[vdW-DF-cx] ScGa2AlO6 [R3], Sn substituting for Ga (site 2 of 2), 1 in 8 (remark: doubtful): net magnetic moment of the simulation cell (spin only) = 0.481 Bohr magnetons, max. atomic spin moment ms = 0.150 Bohr magnetons
[LDA] ordered GaP₀.₂₅As₀.₇₅(010) surface [#8], 4.0 Å thick film: electron affinity = 3.82 eV
[r2SCAN] PtTe [R-3m]: DOS within ~0.2 eV of EF = 0.458 states/eV per atom, mean magnitude of the group velocity on the Fermi surface = 8.564 10⁵ m/s
[PBEsol] Ti₂CSn MAX phase [#194], (0001) biaxial strain ε∥ = +1.6%, ordered-cell indexing: lattice constant a = 3.190 Å, c-axis lattice parameter = 13.51 Å; vs observed: unstrained Ti2CSn (211 MAX phase, P63/mmc): a = 3.163, c = 13.679 Å
[MACE-MPA-0 (machine-learned potential)] titanium chromium hydride (TiCrH) [#38]: heat of formation = -0.06 eV atom⁻¹
[r2SCAN] titanium vanadium oxide (TiVO₄) [#113], (100) facet, 4.6 Å thick film: work function Φ = 5.55 eV
[PBE] MgZn4S5, (11-20) film, about 8 Å thick (on the ordered crystal's own axes), with Te for the outermost S: electron affinity = 3.30 eV
[PW91+U] vanadium niobium carbide (VNbC₂) [#166], neutral interstitial oxygen atom, 28-atom supercell: DOS within ~0.4 eV of EF = 0.412 states/eV per atom
[PBEsol] ordered Cd₀.₅Zn₀.₅Te, (11-20) surface slab, ~9 Å thick ({110} of the parent cubic lattice), outermost Te replaced by Se: computed direct gap Eg,dir = 1.438 eV
[PBE] zinc thallium aluminum oxide (ZnTlAlO₄) [#160]: computed band gap = 0.86 eV
[vdW-DF-cx] sodium antimonite(001) surface [#15], 10.9 Å thick film: computed band gap = 1.68 eV
[PBE] ordered HgS₀.₅Se₀.₅ [#156]: bulk elastic modulus = 46 GPa
[PET-MAD-S 1.6 (machine-learned potential)] magnesium titanium boride (MgTiB₄) [#71]: V/N = 9.0 Å³ per atom
[LDA] Ga2CS [R3m], Se substituting for S, 1 in 7 (remark: doubtful: it includes the strain energy of another functional's geometry): substitution energy E_sub = 0.65 eV
[PBEsol] MoAlB MAB phase, substitutional carbon on the boron site, 1 out of 10: substitution energy E_sub = 2.47 eV
[MACE-MPA-0 (machine-learned potential)] NaCl-type cesium iodide(110) surface, 8.3 Å thick film: surface energy σ = 0.20 J/m²
[PW91] baddeleyite-type hafnia(001) surface, 10.5 Å thick film: electron affinity = 2.87 eV; vs observed: HfO2 (phase not stated): electron affinity 2.7 eV
[r2SCAN] ordered Si₀.₇₅Ge₀.₂₅ [#115]: computed band gap = 0.56 eV
[PBE+D3] ordered Mg₀.₅Cd₀.₅Se(110) surface [#122], 17.0 Å thick film: VBM depth below vacuum = 6.01 eV
[PBEsol] TiMoGe₂Si₂(100) surface [#5], 6.3 Å thick film: work function Φ = 4.40 eV
[WC] vanadium nickel silicide (VNiSi) [#216], neutral vanadium antisite on the nickel site, 24-atom supercell: net magnetic moment of the simulation cell (spin only) = 2.741 Bohr magnetons, max. atomic spin moment ms = 0.658 Bohr magnetons
[LDA] MoCrS₂Se₂ [#156], neutral chromium vacancy defect, 24-atom supercell: max. atomic spin moment ms = 0.867 Bohr magnetons
[PBE] yttrium lutetium nitride (Y₃LuN₄) [#221] (remark: doubtful: the gap is so narrow that the bands may be inverted): reciprocal of the direction-averaged inverse hole effective mass = 0.364 m_0
[GLLB-SC] β-gallium(III) oxide(100) surface [#12], 17.7 Å thick film: computed band gap = 4.86 eV; vs observed: bulk Ga2O3 (β, C2/m): optical gap 4.7 eV (single crystal, (100) face, UV transmission)